Simulation summary

formula  symmetry  theory  remark  result
ZnCd2HgS3Se  Pm  vdW-DF3-opt2  doubtful: the gap is so narrow that the bands may be inverted  direction-averaged hole mass mh (harmonic mean) 0.113 m₀
Fe2AlGe  P4/mmm  PBEsol  -  net magnetization 0.0 μB per atom